| crystal | space group | case | theory | directionally averaged lattice thermal conductivity κl at 300 K for a monoisotopic composition (Peierls–Boltzmann equation, r2SCAN) [W m-1 K-1] | τ_4ph⁻¹/τ_tot⁻¹ for heat-carrying modes (r2SCAN-BTE, T = 300 K) [%] | Λ50 at 300 K (phonon BTE, r2SCAN) [nm] |
|---|---|---|---|---|---|---|
| orthorhombic CsRbGa₂O₄ | Pbca, no. 61 | temperature: 300 | r2SCAN+rVV10 | 1.44 | 18.3 | 17.0 |